Computed values

At the LDA level, monoclinic InSe (C2/m) (remark: doubtful: it includes the strain energy of another functional's geometry) shows a relative energy vs. the R3m polymorph of 1.81 meV atom⁻¹.
According to PBE, rock-salt CSi (Fm$\bar{3}$m) (remark: doubtful: it includes the strain energy of another functional's geometry) has a relative energy vs. the R3m polymorph of 780.7 meV atom⁻¹.